First-principles data

Within HSE06 hybrid DFT, FLuO5Ti2 (space group Pnma) is found to have a computed electronic band gap of 4.67 eV.
Within r2SCAN meta-GGA, AcZrO2N (space group Pc) is found to have a computed electronic band gap of 2.83 eV.